PBEsol + Landauer transport gives B solute at the (10-12)[1-210] STGB in hcp Ru (interstitially segregated, 2.92 solute atoms per square nanometre) (remark: the same calculation in r2SCAN missed its lab check on pure metals' clean boundaries; may not be converged) an increase in resistance-area product over the clean boundary of 0.003 fΩ m², a resistance–area product (RA) of 0.547 fΩ m², an average reflection probability R of 48.6 % and a ballistic Landauer conductance per unit area of 0.8885 ×10¹⁵ S/m². PBEsol + Landauer transport predicts that hydrogen at the (001) twist boundary (Σ5) of fcc copper (interstitially segregated, 1.56 solute atoms per square nanometre) (remark: the same calculation in r2SCAN missed its lab check on pure metals' clean boundaries; may not be converged) has an increase in resistance-area product over the clean boundary of 0.030 fΩ m², a resistance–area product (RA) of 0.190 fΩ m², an average reflection probability R of 17.4 % and a ballistic Landauer conductance per unit area of 0.9166 ×10¹⁵ S/m². PBEsol + Landauer transport predicts that W at the Σ5 (310)[001] symmetric tilt grain boundary in bcc Mo (substitutional at Mo site, 6.37 solute atoms/nm²) (remark: the same calculation in r2SCAN missed its lab check on pure metals' clean boundaries; the solute hardly binds there; the solute's site lies off the boundary plane; may not be converged) has an increase in resistance-area product over the clean boundary of 0.027 fΩ m², a resistance–area product (RA) of 0.665 fΩ m², an average reflection probability R of 45.7 % and a ballistic Landauer conductance per unit area of 0.6875 ×10¹⁵ S/m². PBEsol + Landauer transport gives Ni-site Al in the asymmetrical (1 -4 1)/(-11 -4 5) GB (Σ27, 35.4°) of NiAl with the CsCl structure (areal antisite concentration of 7.66 nm⁻², lowest-energy geometry obtained) (remark: the same calculation in r2SCAN missed its lab check on pure metals' clean boundaries; includes any change in the boundary's own structure; may depend on the cell's size) an increase in resistance-area product over the clean boundary of 0.491 fΩ m². LAK + Landauer transport predicts that hydrogen at an asymmetric Σ75 (3 -4 0)/(2 -11 10) grain boundary with a misorientation of 52.2° in CsCl-type RuAl (energetically lowest configuration sampled, 3.0 solute atoms per square nanometre) (remark: the same calculation in r2SCAN missed its lab check on pure metals' clean boundaries; a lower structure may exist) has an increase in resistance-area product over the clean boundary of 0.122 fΩ m², a resistance–area product (RA) of 1.53 fΩ m², a mean reflection coefficient for electrons arriving from the (3 -4 0) grain of 67.4 %, a mean reflection coefficient for electrons arriving from the (2 -11 10) grain of 67.6 % and a ballistic Landauer conductance per unit area of 0.4401 ×10¹⁵ S/m². LAK + Landauer transport gives interstitial C atom at the asymmetric Σ75 interface joining (3 -4 0) and (2 -11 10) faces of fcc Ir grains, 52.2° misorientation (site 82 of 160, sorted from most to least stable with an ML potential, 0.9 solute atoms nm⁻²) (remark: the same calculation in r2SCAN missed its lab check on pure metals' clean boundaries) an increase in resistance-area product over the clean boundary of 0.021 fΩ m², a resistance–area product (RA) of 0.637 fΩ m², a mean reflection coefficient for electrons arriving from the (3 -4 0) grain of 56.2 %, a mean reflection coefficient for electrons arriving from the (2 -11 10) grain of 55.5 % and a ballistic Landauer conductance per unit area of 0.8776 ×10¹⁵ S/m². LAK + Landauer transport gives O at the Σ9 (221)[1-10] symmetric tilt boundary in face-centred cubic Rh (interstitially segregated, 4.62 solute atoms per square nanometre) (remark: the same calculation in r2SCAN missed its lab check on pure metals' clean boundaries; the solute changed the boundary's structure; may not be converged) an increase in resistance-area product over the clean boundary of 0.159 fΩ m², a resistance–area product (RA) of 0.556 fΩ m², an average reflection probability R of 55.8 % and a ballistic Landauer conductance per unit area of 1.005 ×10¹⁵ S/m².